DFT results

Crystal; Symmetry; Theory; Computed VBM–CBM gap [eV]
GdCuAl2; Cmmm; DFT (r2SCAN); 0.00
Sc3Pd2Zn7; R-3m; DFT (r2SCAN); 0.00